Within DD-PBE0 on HSE06 geometries, interstitial W in monoclinic HfO2 [P21/c] (charge -1, spin 1/2, about C1 symmetry, nucleus: W with 5 O at 2.11 to 2.28 Å and 2 Hf at 2.55 to 2.58 Å, part of the defect and with the most spin) (remark: transition-metal guests' couplings missed their lab check; much of the isotropic part may be the PAW potential's error; the PAW potential made test molecules' isotropic parts too large; the orbital term is left out, and may be large; the isotropic part lacks core polarization) is found to have a tungsten-183 isotropic HFCC of -53.1 MHz.